PBEsol on HSE06 geometries run on diamond cubic silicon, indium-iron pair (In_Si–Fe_i), charge +1, spin 2, about Cs symmetry, nucleus: Si with 4 Si at 2.36 Å, 5.93 Å from the atom with the most spin, mean of 2 alike (remark: another electronic state than HSE06's; not a gapped ground state in this method) finished: net unpaired spin inside the atomic Voronoi polyhedron = 0.025 electrons